## chalcopyrite Ga2SbAs
r²SCAN+rVV10 results
degree of elongation of the equilibrium particle shape: 1.03
flatness of the equilibrium crystal habit: 1
proportion of the equilibrium particle surface occupied by the dominant facet type: 53 %
area-averaged γ of the equilibrium crystal shape (ECS): 0.77 J m⁻²
ΔE_f (5 nm particle): -0.151 eV/atom
Wadell sphericity of the Wulff polyhedron: 0.94